Calculated properties

RuYGe₂ (P2₁/m) | r²SCAN | ρ × λ (worst axis) 40.5 ×10⁻¹⁶ Ω m²
CuGaGe13Si17 (Pm) | r²SCAN | shortest Cu–Si bond length 2.29 Å | closest Si–Si contact distance 2.35 Å | shortest Ge–Si bond length 2.38 Å | shortest Cu–Ga bond length 2.43 Å
Y₄N₂SeS₂ (C2/m) | r²SCAN | me* 1.10 m_e
C₂H₁₀Cl₂N₂O (P2₁/c) | r²SCAN+rVV10 | electron effective mass me* along the b direction 1.1 m_e | me* at 23° from [101] 1.3 m_e | me* at 5° from [101̄] 3.8 m_e